Simulation summary

r²SCAN run on CGe8Si in Imm2, No. 44 finished: mean density of states in a window of roughly ±0.2 eV centred on EF = 0.049 states/eV per atom
r²SCAN run on GePd6Si2 in P-6, No. 174 finished: mean density of states in a window of roughly ±0.2 eV centred on EF = 0.204 states/eV per atom
revTPSS run on Al2PdPt in Fm-3m, No. 225 finished: mean density of states in a window of roughly ±0.2 eV centred on EF = 0.322 states/eV per atom, mean magnitude of the group velocity on the Fermi surface = 9.926 10⁵ m/s
vdW-DF3-opt2 run on CuNb in P4/mmm, No. 123, with the lattice vectors of NbPt finished: mean density of states in a window of roughly ±0.2 eV centred on EF = 0.968 states/eV per atom, mean magnitude of the group velocity on the Fermi surface = 4.809 10⁵ m/s